Computed values

Q: What does r2SCAN+rVV10 give for Y₆Ni₂Cu [Immm, no. 71]?
A: The formation energy is -0.19 eV per atom.

Task: estimate the r2SCAN meta-GGA result for Ti₂AlB₂ [Cmmm, no. 65].
Answer: formation energy -0.82 eV per atom

Q: What does r2SCAN meta-GGA give for OsBe₁₅Sn₁₆As₃₂ [P4̄, no. 81]?
A: The formation energy is -0.21 eV per atom.

Task: estimate the r2SCAN meta-GGA result for AgAu7 [Fm-3m].
Answer: formation energy -0.03 eV per atom

Task: estimate the r2SCAN meta-GGA result for YPd₆Cd₅ [P2/m, no. 10].
Answer: formation energy -0.54 eV per atom

Q: What does r2SCAN meta-GGA give for Sr₂Pt₃ [R3̄m, no. 166]?
A: The formation energy is -0.78 eV per atom.

Q: What does r2SCAN meta-GGA give for Ti3O2 [R-3c]?
A: The formation energy is -2.26 eV per atom.

Task: estimate the r2SCAN meta-GGA result for Zr₃Ga₃Al [C2/m, no. 12].
Answer: formation energy -0.68 eV per atom

Q: What does r2SCAN+rVV10 give for HfAsSe [Immm, no. 71]?
A: The formation energy is -1.22 eV per atom.

Q: What does HSE06 hybrid DFT give for La₁₁ScGa₂₀O₄₈ [F222, no. 22]?
A: The formation energy is -2.60 eV per atom.

Q: What does r2SCAN+rVV10 give for monoclinic RbTaO₃?
A: The formation energy is -2.90 eV per atom.

Task: estimate the r2SCAN+rVV10 result for ScSbSe₃ [Pnma, no. 62].
Answer: formation energy -1.13 eV per atom

Q: What does r2SCAN+rVV10 give for Y₆SbSe₄ [Cmcm, no. 63]?
A: The formation energy is -1.75 eV per atom.

Q: What does r2SCAN meta-GGA give for Fe₂Ga₃ [P3̄m1, no. 164]?
A: The formation energy is -0.10 eV per atom.

Task: estimate the r2SCAN+U result for Bi7Cu16HfO32 [C2].
Answer: formation energy -1.09 eV per atom

Q: What does r2SCAN meta-GGA give for Ba₃Pt₄Bi₄ [Immm, no. 71]?
A: The formation energy is -0.77 eV per atom.

Task: estimate the r2SCAN meta-GGA result for Zr₂ZnAs [P2₁/m, no. 11].
Answer: formation energy -0.85 eV per atom

Q: What does r2SCAN meta-GGA give for SrMg8Zn4 [I4/mmm]?
A: The formation energy is -0.12 eV per atom.

Task: estimate the r2SCAN meta-GGA result for Mg₃V₂O₈ [C2/m, no. 12].
Answer: formation energy -2.84 eV per atom

Task: estimate the r2SCAN+rVV10 result for ordered W₀.₆₂₅Mo₀.₃₇₅ [P4/mmm, no. 123].
Answer: formation energy 0.00 eV per atom

Task: estimate the r2SCAN+rVV10 result for K₃Ca₂F₇ [I4/mmm, no. 139].
Answer: formation energy -3.59 eV per atom

Q: What does r2SCAN meta-GGA give for LiBiGe3Te5 [Cm]?
A: The formation energy is -0.24 eV per atom.

Task: estimate the r2SCAN+rVV10 result for Ni₃Zn [Pm3̄m, no. 221].
Answer: formation energy -0.11 eV per atom

Q: What does r2SCAN meta-GGA give for CrGe2 [P6222]?
A: The formation energy is 0.18 eV per atom.